r²SCAN with HSE06 band edges gives Va(Cd) in ordered Cd0.2Zn0.8Se0.8S0.2 (Imm2, no. 44) (remark: further charges may be stable) a zero-phonon line energy E_ZPL for capture of an electron by the defect with charge -1 of 1.28 eV, a relaxation energy E_rel (electron capture, initial charge -1) of 0.44 eV, a mean energy of the phonons coupled to electron capture by a center of charge -1 of 18 meV, a Huang–Rhys factor (lower bound) for electron capture in the -1 charge state of 24.4, a classical barrier height E_b for radiationless electron capture at defect charge -1 of 0.41 eV and a PL peak position for radiative electron capture by the -1 charge state of 0.84 eV. r²SCAN with HSE06 band edges predicts that Va(Li) in Na2Li(NH2)3 (P4_2/m, no. 84) (remark: further charges may be stable) has a zero-phonon line energy E_ZPL for capture of an electron by the defect with charge 0 of 2.35 eV, a relaxation energy E_rel (electron capture, initial charge 0) of 1.18 eV, a mean energy of the phonons coupled to electron capture by a center of charge 0 of 66 meV, a Huang–Rhys factor (lower bound) for electron capture in the 0 charge state of 17.8, a classical barrier height E_b for radiationless electron capture at defect charge 0 of 0.29 eV and a PL peak position for radiative electron capture by the 0 charge state of 1.17 eV. r²SCAN with HSE06 band edges predicts that Sb vacancy in Sr3Ga3SbSi2O14 (P321) has a zero-phonon line energy E_ZPL for capture of an electron by the defect with charge -1 of 2.77 eV and a relaxation energy E_rel (electron capture, initial charge -1) of 3.62 eV. HSE06 predicts that Va(F) in α-aluminium fluoride has a zero-phonon line for hole capture in charge state 0 of 7.46 eV, a relaxation energy for hole capture in charge state 0 of 2.84 eV, an average vibrational quantum for hole capture by a center of charge 0 of 61 meV, a lower limit of the Huang-Rhys parameter for hole capture at q = 0 of 46.4, a classical barrier height E_b for nonradiative h⁺ capture at q = 0 of 1.88 eV and a PL peak position for radiative hole capture by the 0 charge state of 4.62 eV.